Calculated properties

At the r2SCAN level, Rh5GeSi2 (space group P2/m) shows a bulk modulus of 201 GPa. In the lab, CaCO3 (calcite, R-3c) shows a bulk modulus of 74 GPa. At the r2SCAN level, CaCO3 (calcium carbonate) (space group P-1, triclinic) shows a bulk modulus of 64 GPa. At the r²SCAN+rVV10 level, Ba2AgScO4 (space group P4/mmm) shows a bulk modulus of 95 GPa. At the r²SCAN+rVV10 level, In4Te3 (tetraindium tritelluride) (space group Pnnm, orthorhombic) shows a bulk modulus of 31 GPa.